Computed values

Ba6SiGeO10 [I-42m] | DFT (LDA) (remark: doubtful: it includes the strain energy of another functional's geometry) | formation energy referenced to the I4/mcm phases of Ba3GeO5 and Ba3SiO5: 2.349 meV per atom